Computed values

With GGA-PBEsol, we obtain for antipolar orthorhombic (Pbca) Hf0.5Zr0.5O2 with Ce on 37.5% of the cation sites (stress-free, one quasi-random Ce12Hf10Zr10O64 cell) a shortest cell edge in the pseudocubic setting of 5.208 Å, a length of the middle pseudocubic axis of 5.215 Å and a long-axis lattice parameter of the pseudocubic cell of 5.307 Å.
Calculations on a vacancy of Al in θ-Al2O3 (C2/m) (charge 0, spin 3/2, on the Al site with 4 O at a mean 1.77 Å, about C2 symmetry, nucleus: Al with 6 O at 1.85 to 2.02 Å, 1.9 Å from the atom with the most spin, mean of 4 alike) with HSE (remark: the ground state is unsure; the isotropic part lacks core polarization) yield a principal ²⁷Al hyperfine coupling of smallest magnitude of -7.22 MHz, an intermediate-magnitude principal value of the ²⁷Al hyperfine tensor of -8.36 MHz and a largest-magnitude principal value of the ²⁷Al hyperfine tensor of -8.52 MHz.